| Crystal | System | Method | Remark | Result |
|---|---|---|---|---|
| V_O + N near the interface of amorphous SiO2 on single-layer MoS2 | distance from interface 1 into the amorphous SiO2: 1.8 Å | HSE06+D3(BJ) | one site in one model; not checked against measurements | binding energy of N relative to a free N atom (positive if bound), charge state 0 before and after binding 5.45 eV; N binding energy vs. the free atom, positive when bound, EF at the 1L-MoS2 mid-gap 5.50 eV; binding energy of N relative to the free atom (positive = bound), Fermi energy at the conduction band edge of monolayer MoS2 6.56 eV |
| V_O–N complex near the a-HfO2/a-SiO2 interface | distance from interface 1 into the amorphous HfO2: 0.3 Å | HISS | one site in one model; not checked against measurements | binding energy of N relative to a free N atom (positive if bound), charge state +1 before and after binding 4.06 eV; binding energy of N relative to a free N atom (positive if bound), charge state 0 before and after binding 4.93 eV; binding energy of N relative to a free N atom (positive if bound), Fermi level at the CBM of amorphous HfO2 9.06 eV |
| an O vacancy with added N near the interface of amorphous ZrO2 on amorphous SiO2 | 0.3 Å into the amorphous ZrO2 from interface 1 | HSE | one site in one model; a lower structure may be missing; the defect moves or rebonds away from this site; includes a wider rearrangement of the stack; not checked against measurements | binding energy of N relative to a free N atom (positive if bound), charge state +2 before and after binding 1.30 eV |
| N-decorated V_O near the interface between the (100) face of orthorhombic Hf0.5Zr0.5O2 and amorphous Al2O3 | distance from interface 1 into the amorphous Al2O3: 0.7 Å | HISS | one site in one model; a lower structure may be missing; the passivant doesn't stay bonded at the defect; not checked against measurements | binding energy (positive if bound) relative to a free N atom (Fermi level at the VBM of orthorhombic Hf0.5Zr0.5O2) 7.23 eV |
| O vacancy with added N near the interface of La-doped HfO2/SiO2 on Si(001) | 0.2 Å into a-HfO2 from interface 2 (first SiO2-HfO2 interface) | HSE | one site in one model; includes a wider rearrangement of the stack; a lower structure may be missing; not checked against measurements | dissociation energy to release a free N atom with the Fermi level at the VBM of Si (positive if bound) 2.29 eV; BE relative to gas-phase atomic N (EF = (EC + EV)/2 of Si, positive = favorable binding) 3.98 eV; energy required to remove N as a free atom with EF at the bottom of the Si conduction band 5.67 eV |
| V_O–N complex near the a-HfO2/a-In2O3 interface | distance from interface 1 into the amorphous HfO2: 0.0 Å | r²SCAN | one site in one model; a lower state of another sort isn't counted; a lower structure may be missing; the defect moves or rebonds away from this site; includes a wider rearrangement of the stack; its depth differs with its charge; not checked against measurements | binding energy of N relative to a free N atom (positive if bound), charge state +2 before and after binding 2.22 eV; binding energy Eb referenced to an isolated N atom, positive for a bound state, for the Fermi level at the valence band maximum of amorphous In2O3 4.63 eV |
| V_O–N complex near the a-SiO2/a-InGaZnO4 interface | distance from interface 2 into the amorphous InGaZnO4: 6.3 Å | HSE | one site in one model; an unsure charge correction; a lower structure may be missing; includes a wider rearrangement of the stack; not checked against measurements | binding energy of N relative to a free N atom (positive if bound), charge state +2 before and after binding 2.33 eV |